First-principles data

Formula, Symmetry, Method, Result
monoclinic SrSeCl(201̄) surface, "C2/m, monoclinic", vdW-DF-cx, ionization energy 4.73 eV
orthorhombic PbSnO₂, "Pmma, orthorhombic", r2SCAN+rVV10, formation enthalpy -1.36 eV/atom
⅔ H + ⅓ Cl on the C face of 3C-SiC(111) at −0.5% strain, -, DFT-PBEsol, energy of grafting 0.287 eV per site
rhombohedral RbTl(IO₃)₂, "R3m, rhombohedral", DFT-r2SCAN, formation enthalpy -0.78 eV/atom
diamond (111) with mixed Cl/F/H termination (1/3 ML each) under +1.5% strain, -, DFT-PBEsol, energy of grafting 0.826 eV per site
"SiO2: α-quartz with 1 N and 3 H added, in charge state +1, structure 205320", -, PBEsol, energy change from the start -0.58 eV
cubic ZrW(111) surface, "Pm3̄m, cubic", DFT-PBE, workfunction 3.85 eV
SrCuSi, P63/mmc, DFT-r2SCAN, volume 22.6 Å3/atom